First-principles data

compound, space group, system, method, remark, result
germanium (Ge), -, "S on a lattice site, lowest formation energy configuration for each q", DD-r²SCAN, -, "V_rel (q = +1, EF = VBM) 5.8 Å3; relaxation volume in charge state +1 with the Fermi level at the conduction band minimum 13.5 Å3; strain derivative of the defect formation energy, dE_f/dε, for biaxial tension in the (001) plane, q = +1, EF at the VBM -35 meV/%; first derivative of the defect formation energy with respect to tensile strain, [110] uniaxial stress, q = +1, Fermi level pinned at the top of the valence band -17 meV/%"
3C-SiC, F-43m, "C on Si's site next to a vacancy of Si, in its lowest form at each charge", DD-r²SCAN, the spin is unsure; not checked against measurements, "V_rel (q = 0) -6.4 Å3; lowest (most negative or least positive) strain derivative of the formation energy among defect orientations, (001) biaxial tension, q = 0 50 meV/%; largest (most positive or least negative) strain derivative of the formation energy among defect orientations, (001) biaxial tension, q = 0 164 meV/%; minimum ∂E_form/∂ε over orientations, uniaxial tension along [110] with lateral relaxation, charge state 0 4 meV/%; strain derivative of the defect formation energy for uniaxial stress along [110] (tensile strain positive), charge state 0, maximum over defect orientations 97 meV/%"
diamond (carbon), -, "N on a lattice site paired with Sn on a lattice site, lowest formation energy configuration for each q", HSE06 hybrid DFT, -, "V_rel (q = 0) 17.7 Å3; lowest (most negative or least positive) strain derivative of the formation energy among defect orientations, (001) biaxial tension, q = 0 -992 meV/%; largest (most positive or least negative) strain derivative of the formation energy among defect orientations, (001) biaxial tension, q = 0 -754 meV/%; minimum ∂E_form/∂ε over orientations, uniaxial tension along [110] with lateral relaxation, charge state 0 -570 meV/%; strain derivative of the defect formation energy for uniaxial stress along [110] (tensile strain positive), charge state 0, maximum over defect orientations -351 meV/%"
ordered Hf0.5Zr0.5O2, "Pc, #7", "Al substitutional on Hf paired with a Ti substitutional on Hf, ordered phase of the alloy, minimum-energy defect configuration at each q", DD-r²SCAN, the pair may not be bound; not checked against measurements, "V_rel (q = -3, EF = VBM) 3.3 Å3; relaxation volume in charge state -3 with the Fermi level at the conduction band minimum -3.2 Å3"
θ-alumina, -, "Hf substitutional on Al paired with a Mg substitutional on Al, lowest formation energy configuration for each q", HSE06 hybrid DFT, not checked against measurements, "V_rel (q = 0) 15.9 Å3; rate of change of formation energy with (001) in-plane biaxial tensile strain at charge 0 -306 meV/%; dE_f/dε (uniaxial stress ∥ [100], tensile ε > 0, q = 0) -75 meV/%"
titanium aluminide (TiAl), "P4/mmm, #123", "interstitial Br (Br_i) diffusion, at the highest saddle for 3D diffusion, Br coordinated by 3 Al and 3 Ti, host Al/Ti displaced off lattice sites", r2SCAN meta-GGA, "run without spin, though r2SCAN would give the crystal moments; rough, from a coarse k-mesh", Ω_rel 30.2 Å3
alpha-quartz silica, -, "S substitutional on O paired with an O interstitial, lowest formation energy configuration for each q", DD-r²SCAN, not checked against measurements, "V_rel (q = 0) 40.7 Å3; rate of change of formation energy with (001) in-plane biaxial tensile strain at charge 0 -143 meV/%; minimum ∂E_form/∂ε over orientations, uniaxial tension along [100] with lateral relaxation, charge state 0 -68 meV/%; strain derivative of the defect formation energy for uniaxial stress along [100] (tensile strain positive), charge state 0, maximum over defect orientations -57 meV/%"
bixbyite indium oxide, "Ia-3, #206", "Zn substitutional on In paired with an interstitial H atom, lowest formation energy configuration for each q", HSEsol, not checked against measurements, "V_rel (q = 0) -1.7 Å3; lowest (most negative or least positive) strain derivative of the formation energy among defect orientations, (001) biaxial tension, q = 0 -12 meV/%; largest (most positive or least negative) strain derivative of the formation energy among defect orientations, (001) biaxial tension, q = 0 77 meV/%; minimum ∂E_form/∂ε over orientations, uniaxial tension along [110] with lateral relaxation, charge state 0 -13 meV/%; strain derivative of the defect formation energy for uniaxial stress along [110] (tensile strain positive), charge state 0, maximum over defect orientations 40 meV/%"
zinc-blende GaP, F-43m, "Si on Ga's site next to Te on P's site, in its lowest form at each charge", r2SCAN meta-GGA, not checked against measurements, "V_rel (q = 0) 13.0 Å3; rate of change of formation energy with (001) in-plane biaxial tensile strain at charge 0 -82 meV/%; minimum ∂E_form/∂ε over orientations, uniaxial tension along [110] with lateral relaxation, charge state 0 -54 meV/%; strain derivative of the defect formation energy for uniaxial stress along [110] (tensile strain positive), charge state 0, maximum over defect orientations -26 meV/%"
rutile germanium dioxide, "P4_2/mnm, #136", "As substitutional on Ge paired with a Sb substitutional on Ge, lowest formation energy configuration for each q", r2SCAN meta-GGA, the pair may not be bound; not checked against measurements, "V_rel (q = +2, EF = VBM) 6.9 Å3; relaxation volume in charge state +2 with the Fermi level at the conduction band minimum 23.4 Å3; strain derivative of the defect formation energy, dE_f/dε, for biaxial tension in the (001) plane, q = +2, EF at the VBM -123 meV/%; first derivative of the defect formation energy with respect to tensile strain, [100] uniaxial stress, q = +2, Fermi level pinned at the top of the valence band -33 meV/%"
monoclinic HfO2, P21/c, "Ca on Hf's site next to S on O's site, in its lowest form at each charge", DD-r²SCAN, not checked against measurements, "V_rel (q = 0) 18.4 Å3; rate of change of formation energy with (001) in-plane biaxial tensile strain at charge 0 -338 meV/%; dE_f/dε (uniaxial stress ∥ [100], tensile ε > 0, q = 0) -237 meV/%"
aluminum nitride (AlN), -, "Ca substitutional on Al paired with a N vacancy defect, lowest formation energy configuration for each q", HSE06 hybrid DFT, not checked against measurements, "V_rel (q = 0) 8.7 Å3; rate of change of formation energy with (001) in-plane biaxial tensile strain at charge 0 -223 meV/%; minimum ∂E_form/∂ε over orientations, uniaxial tension along [100] with lateral relaxation, charge state 0 -94 meV/%; strain derivative of the defect formation energy for uniaxial stress along [100] (tensile strain positive), charge state 0, maximum over defect orientations -49 meV/%"
silicon (Si), -, "Sb on a lattice site paired with Te on a lattice site, lowest formation energy configuration for each q", DD-r²SCAN, -, "V_rel (q = 0) 22.4 Å3; rate of change of formation energy with (001) in-plane biaxial tensile strain at charge 0 -175 meV/%; minimum ∂E_form/∂ε over orientations, uniaxial tension along [110] with lateral relaxation, charge state 0 -98 meV/%; strain derivative of the defect formation energy for uniaxial stress along [110] (tensile strain positive), charge state 0, maximum over defect orientations -66 meV/%"
indium phosphide (InP), -, "Ir substitutional on In, lowest formation energy configuration for each q", DD-r²SCAN, -, "V_rel (q = +1, EF = VBM) -14.9 Å3; relaxation volume in charge state +1 with the Fermi level at the conduction band minimum -0.8 Å3; minimum dE_f/dε over defect orientations for biaxial tensile strain in the (001) plane, q = +1, EF at the VBM 25 meV/%; maximum dE_f/dε over defect orientations for biaxial tensile strain in the (001) plane, q = +1, EF at the VBM 77 meV/%; strain sensitivity of the defect formation energy under [110] uniaxial tensile stress, signed minimum over orientations (q = +1, Fermi level at VBM) -16 meV/%; max. dE_f/dε over orientations (uniaxial stress ∥ [110], tensile ε > 0, q = +1, EF = E_VBM) 41 meV/%"
gallium nitride (GaN), -, "Mn substitutional on Ga paired with an interstitial H atom, lowest formation energy configuration for each q", DD-r²SCAN, not checked against measurements, "V_rel (q = +1, EF = VBM) 7.4 Å3; relaxation volume in charge state +1 with the Fermi level at the conduction band minimum 13.4 Å3; strain derivative of the defect formation energy, dE_f/dε, for biaxial tension in the (001) plane, q = +1, EF at the VBM -134 meV/%; strain sensitivity of the defect formation energy under [100] uniaxial tensile stress, signed minimum over orientations (q = +1, Fermi level at VBM) -94 meV/%; max. dE_f/dε over orientations (uniaxial stress ∥ [100], tensile ε > 0, q = +1, EF = E_VBM) -21 meV/%"
pentatitanium trisilicide (Ti5Si3), "P6_3/mcm, #193", "interstitial S (S_i) diffusion, at the energy maximum along the 3D migration pathway, 2 Si and 5 Ti around S, host Si pushed off regular sites", r2SCAN meta-GGA, "rough, from a coarse k-mesh", Ω_rel 18.1 Å3
gallium arsenide (GaAs), -, "Ga interstitial, lowest formation energy configuration for each q", r2SCAN meta-GGA, -, "V_rel (q = +1, EF = VBM) 21.0 Å3; relaxation volume in charge state +1 with the Fermi level at the conduction band minimum 38.7 Å3; strain derivative of the defect formation energy, dE_f/dε, for biaxial tension in the (001) plane, q = +1, EF at the VBM -109 meV/%; first derivative of the defect formation energy with respect to tensile strain, [110] uniaxial stress, q = +1, Fermi level pinned at the top of the valence band -53 meV/%"
fluorite calcium fluoride, -, "La substitutional on Ca paired with a F vacancy defect, lowest formation energy configuration for each q", DD-r²SCAN, not checked against measurements, "V_rel (q = 0) 13.7 Å3; rate of change of formation energy with (001) in-plane biaxial tensile strain at charge 0 -116 meV/%; minimum ∂E_form/∂ε over orientations, uniaxial tension along [110] with lateral relaxation, charge state 0 -36 meV/%; strain derivative of the defect formation energy for uniaxial stress along [110] (tensile strain positive), charge state 0, maximum over defect orientations -29 meV/%"
cubic scandium oxide, "Ia-3, #206", "interstitial Cl atom, at the lowest point of the migration energy curve", HSE06 hybrid DFT, a rival form or path lies close; not checked against measurements, "V_rel (q = +1, EF = VBM) 19.7 Å3; relaxation volume in charge state +1 with the Fermi level at the conduction band minimum 21.0 Å3"
wurtzite ZnO, P63mc, "Ir on Zn's site, in its lowest form at each charge", r2SCAN meta-GGA, not checked against measurements, "V_rel (q = +3, EF = VBM) 17.8 Å3; relaxation volume in charge state +3 with the Fermi level at the conduction band minimum 22.7 Å3; strain derivative of the defect formation energy, dE_f/dε, for biaxial tension in the (001) plane, q = +3, EF at the VBM -245 meV/%; first derivative of the defect formation energy with respect to tensile strain, [100] uniaxial stress, q = +3, Fermi level pinned at the top of the valence band -65 meV/%"
tetragonal rutile tin dioxide, -, "Sb substitutional on Sn paired with an O vacancy defect, lowest formation energy configuration for each q", r2SCAN meta-GGA, not checked against measurements, "V_rel (q = +1, EF = VBM) 0.9 Å3; relaxation volume in charge state +1 with the Fermi level at the conduction band minimum 9.5 Å3; strain derivative of the defect formation energy, dE_f/dε, for biaxial tension in the (001) plane, q = +1, EF at the VBM -33 meV/%; first derivative of the defect formation energy with respect to tensile strain, [100] uniaxial stress, q = +1, Fermi level pinned at the top of the valence band -7 meV/%"
hafnium disilicide (HfSi2), "Cmcm, #63", interstitial C atom paired with a Hf vacancy defect, r2SCAN meta-GGA, -, "Ω_rel (supercell size: 216 sites) -0.6 Å3; nearest defect atom–Si distance 1.83 angstrom; distance from the C defect atom to the center of the vacant site 1.59 angstrom; Q_Bader(C), defect atom -2.66 e"
CuAu-I ordered InGaAs2, P-4m2, "Hg on Ga's site, an ordered alloy, in its lowest form at each charge", r2SCAN meta-GGA, not checked against measurements, "V_rel (q = -1, EF = VBM) 10.3 Å3; relaxation volume in charge state -1 with the Fermi level at the conduction band minimum -5.1 Å3; strain derivative of the defect formation energy, dE_f/dε, for biaxial tension in the (001) plane, q = -1, EF at the VBM -21 meV/%; change in formation energy per unit tensile strain under uniaxial stress along [100] of the tetragonal cell, charge state -1, Fermi level at the valence band maximum -11 meV/%"